Computed values

[PET-MAD-S 1.6 (machine-learned potential)] YSc4AlN6 (P3m1): C44 = 149.4 GPa, νH = 0.196
[PET-MAD-S 1.6 (machine-learned potential)] ZrTi3Ge2 (I4mm): C44 = 63.59 GPa, νH = 0.281
[GFN1-xTB (tight binding)] SnGeC4Si2 (I-4): C44 = 144.4 GPa, energy of mixing ΔE_mix (reference states: SnGe5Si2 and SnC5Si2, both in space group I-4) = -50.96 meV per atom, νH = 0.246, theoretical Vickers hardness (Hv, empirical model) = 16.86 GPa, longitudinal wave velocity of the polycrystalline aggregate = 8.027 km s⁻¹, shear sound speed (polycrystalline) = 4.659 km s⁻¹
[HSE06 hybrid DFT] zircon-type YbAsO4: C44 = 76.51 GPa, νH = 0.308, longitudinal wave velocity of the polycrystalline aggregate = 6.046 km s⁻¹, shear sound speed (polycrystalline) = 3.183 km s⁻¹, Debye characteristic temperature from elastic data = 456.4 K
[HSE06 hybrid DFT] chalcopyrite ZnSiP2 (I-42d): C44 = 74.88 GPa, νH = 0.240, longitudinal wave velocity of the polycrystalline aggregate = 7.075 km s⁻¹, shear sound speed (polycrystalline) = 4.137 km s⁻¹, Debye characteristic temperature from elastic data = 511.0 K [observed: Debye temperature = 445 K (chalcopyrite, calorimetric, 0 K value, low-temperature specific heat)]
[CHGNet 0.3.0 (machine-learned potential)] NaLi2MoO3F3 (R3): C44 = 16.46 GPa, largest normal-mode wavenumber at the simulation cell's Brillouin-zone center = 835.1 cm-1, energy of mixing ΔE_mix (reference states: Na3MoO3F3 and Li3MoO3F3, both in space group R3) = -3.943 meV per atom, νH = 0.296, longitudinal wave velocity of the polycrystalline aggregate = 4.379 km s⁻¹, shear sound speed (polycrystalline) = 2.356 km s⁻¹
[PET-OMat-S (machine-learned potential)] Ru2NiCu5 (P3m1): C44 = 54.70 GPa, νH = 0.325, longitudinal wave velocity of the polycrystalline aggregate = 5.258 km s⁻¹, shear sound speed (polycrystalline) = 2.678 km s⁻¹, Debye characteristic temperature from elastic data = 386.2 K
[PET-MAD-S 1.6 (machine-learned potential)] ZrTi2MoGe2 (P4mm): C44 = 59.97 GPa, νH = 0.322, longitudinal wave velocity of the polycrystalline aggregate = 5.452 km s⁻¹, shear sound speed (polycrystalline) = 2.795 km s⁻¹, Debye characteristic temperature from elastic data = 364.9 K
[SevenNet-l3i5 (machine-learned potential)] BaCu2Ge (C2/m): C44 = 9.30 GPa, νH = 0.337, longitudinal wave velocity of the polycrystalline aggregate = 3.591 km s⁻¹, shear sound speed (polycrystalline) = 1.779 km s⁻¹, Debye characteristic temperature from elastic data = 210.8 K
[MACE-MPA-0 (machine-learned potential)] Ca2AuO2Br (R-3m): C44 = 16.46 GPa, νH = 0.329, longitudinal wave velocity of the polycrystalline aggregate = 4.065 km s⁻¹, shear sound speed (polycrystalline) = 2.054 km s⁻¹, Debye characteristic temperature from elastic data = 250.8 K
[EAM (force field)] Zr2PdAl3 (P6_3/mmc) (remark: doubtful: it relaxed to a cell whose proportions differ from the given one's by over 8%): C44 = 28.02 GPa, νH = 0.383, longitudinal wave velocity of the polycrystalline aggregate = 5.418 km s⁻¹, shear sound speed (polycrystalline) = 2.357 km s⁻¹, Debye characteristic temperature from elastic data = 300.8 K
[PET-OMat-S (machine-learned potential)] AuInBi (P6_3mc): C44 = 9.26 GPa, νH = 0.398, longitudinal wave velocity of the polycrystalline aggregate = 2.511 km s⁻¹, shear sound speed (polycrystalline) = 1.036 km s⁻¹, Debye characteristic temperature from elastic data = 115.3 K
[MACE-MPA-0 (machine-learned potential)] V2Ru4GaSi (P4_2/mmc): C44 = 119.2 GPa, largest normal-mode wavenumber at the simulation cell's Brillouin-zone center = 322.1 cm-1, energy of mixing ΔE_mix (reference states: VRu2Ga and VRu2Si, both in space group P42/mmc) = 0.166 meV per atom, νH = 0.308, longitudinal wave velocity of the polycrystalline aggregate = 6.667 km s⁻¹, shear sound speed (polycrystalline) = 3.510 km s⁻¹
[SevenNet-l3i5 (machine-learned potential)] Sc4IrNi2 (R-3m): C44 = 35.42 GPa, νH = 0.375, longitudinal wave velocity of the polycrystalline aggregate = 4.449 km s⁻¹, shear sound speed (polycrystalline) = 1.990 km s⁻¹, Debye characteristic temperature from elastic data = 252.9 K
[PET-OMat-S (machine-learned potential)] HfPdNiAl (P-6m2): C44 = 52.44 GPa, νH = 0.331, longitudinal wave velocity of the polycrystalline aggregate = 4.833 km s⁻¹, shear sound speed (polycrystalline) = 2.431 km s⁻¹, Debye characteristic temperature from elastic data = 323.4 K
[GFN1-xTB (tight binding)] LiCuAg2Cl4 (I-42m): C44 = 9.04 GPa, largest normal-mode wavenumber at the simulation cell's Brillouin-zone center = 347.9 cm-1, energy of mixing ΔE_mix (reference states: LiAg3Cl4 and LiCu3Cl4, both in space group I-42m) = -0.661 meV per atom, νH = 0.423, longitudinal wave velocity of the polycrystalline aggregate = 3.579 km s⁻¹, shear sound speed (polycrystalline) = 1.304 km s⁻¹